Calculated properties

crystal, system, functional, remark, result
bare (0001) surface of β-Si₃N₄, "gain peak (mostly the antisymmetric C-H stretch of CH3 bonded to N; the higher in wavenumber of 2 such) in the infrared difference spectrum (after less before, reacting groups only, field normal to the surface, 20 cm-1 line width) of the step SiMe3(NMe2) → SiMe3* + NMe2*, 1.5 nm² cell", r²SCAN+rVV10, such values missed their lab check in r2SCAN+rVV10; the product may have lower forms, ω_harm 3088 cm⁻¹
reaction Cu(Cp)* + H* → Cu* + CpH* on Al/Cu-terminated θ-CuAl2(101), -, harmonic transition-state theory on RPBE//rev-vdW-DF2, "the saddle is only one stage's, and another may be higher; DFT didn't follow the whole path", "log10 of the forward rate constant in s⁻¹ at 200 °C, per site at unit coverages 4.9; log10 of the forward rate constant in s⁻¹ at 300 °C, per site at unit coverages 6.4; log10 of the forward rate constant in s⁻¹ at 400 °C, per site at unit coverages 7.4; common logarithm of the rate constant of the back reaction in s⁻¹ per site, at 300 °C and unit coverages 12.2"
aqueous-phase reaction of F⁻ with SiF₃-SiH₂F (Si cluster model) that breaks the Si-Si bond, "3 further explicit waters, etchant at 1 mol/L, associative path", ωB97M-V/C-PCM//B3LYP-D4, "this method missed its lab check; rough, as its top isn't a saddle", maximum Gibbs energy rise from the reactants or any minimum to a later transition state at 25 °C 78.2 kJ/mol; log10 of the pseudo-first-order Eyring rate constant per bond in s⁻¹ at 25 °C and 1 mol/L etchant -0.9
dimerized silicon (100)-(2×1) with one Si–H bond per dimer atom, "reaction Si-H* + SiMe3(NHSiMe3) → Si-NHSiMe3* + SiHMe3 (ligand's swap with surface hydrogen), 1.18 nm² cell", HSE06-D3(BJ)//r²SCAN+rVV10, "its k-points omit Γ, so the gap may be too wide", "computed thin-slab band gap with surface states for the starting surface 2.12 eV; E_HOMO − E_vac of the slab before the reaction step -5.50 eV; E_LUMO of the slab vs. vacuum (before the step) -3.38 eV; computed thin-slab band gap including surface states at the transition state 2.00 eV; computed band gap of the thin slab after the reaction step (surface states included, any gas-phase product removed) 2.08 eV; vacuum-aligned highest occupied eigenvalue of the slab in the final state without any gas-phase product -5.10 eV"
4H-SiC, "complex formed by silicon-site boron and silicon-site germanium, 4H polytype, charge 0, spin 1/2, on the hexagonal site of Si and the hexagonal site of Si, about C1 symmetry, nucleus: Si with 4 C at 1.86 to 1.89 Å, 1.86 Å from the atom with the most spin, the higher in isotropic coupling's size of 2 such", HSE06 hybrid DFT, the isotropic part lacks core polarization, ²⁹Si HFC Axx (principal value of smallest magnitude) 25.8 MHz; intermediate-magnitude principal value of the ²⁹Si hyperfine tensor 26.5 MHz; ²⁹Si principal hyperfine coupling constant of largest magnitude 28.3 MHz
rock-salt ZnO doped with 16.7 at.% Ca (cation basis), "stress-free, one quasi-random Zn40Ca8O48 cell", HSE06 on r²SCAN+rVV10 geometries, the same calculation in r2SCAN+rVV10 missed its lab check, ΔE vs. wurtzite (B4) 189.9 meV per formula unit
monolayer WS2, "etch step F2(g) → 2 F (together on 1 S) (F2 breaking its F-F bond), 1.39 nm² cell", r²SCAN+rVV10, -, ΔE_ZPE for forming the product from the separated reactants 0.05 eV
2H-AlN, "complex formed by nitrogen-site oxygen and aluminum-site yttrium, charge 0, spin 1/2, about C1 symmetry, nucleus: Al with 4 N at 1.87 to 1.90 Å, 3.09 Å from the atom with the most spin", HSE06 hybrid DFT, this charge is never the stable one; the isotropic part lacks core polarization, isotropic component of the aluminum-27 hyperfine interaction 30.5 MHz; axial part b of the aluminum-27 hyperfine interaction (A∥ = A_iso + 2b) 1.39 MHz
amorphous SiO₂ with a surface OH density of 4.1 nm⁻², "band of the symmetric C-H stretch of CH3 bonded to N (2 modes per cell) at the reacting site before the step O-H* + (O)2Hf(C5H5)(NMe2)* → (O)3Hf(C5H5)* + HNMe2 (earlier: HfCp(NMe2)3 binds at O-H and loses NMe2 as HNMe2, then the grafted group loses NMe2 as HNMe2 to another O-H), 1.5 nm² cell", r²SCAN+rVV10, "not checked against measurements; one small patch, and a learned potential made the glass", IR intensity per cell with the field normal to the surface 1.3 km/mol
tetragonal (P42/nmc) ZrO2 with C on 3.12% of the anion sites and compensating vacancies on 3.12% of the O sites, "stress-free, Zr32C2O60 cell", r²SCAN+rVV10, this method missed its lab check, energy relative to the polar o-phase (Pca2_1) -9.9 meV per formula unit
theta-Al₂O₃, "complex formed by aluminum-site gallium and oxygen-site nitrogen, charge -1, at a 4-fold site of O, Cs symmetry, atom: the defect's N, with 1 Ga and 3 Al as neighbours", PBEsol at r²SCAN's lattice, -, Einstein wavenumber ν̃_E in the stiffest direction with the remaining atoms held fixed 854 cm⁻¹
a-InGaZnO (In:Ga:Zn = 2:1:2), "O atom (neighbours Zn at 1.97 Å (which has 4 O), In at 2.04 Å (6 O), In at 2.09 Å (5 O)), defect-free, quenched sample 6", r2SCAN meta-GGA, not checked against measurements; a learned potential made the glass, initial-state O 1s core-level binding energy shift relative to the O average in the defect-free film -0.74 eV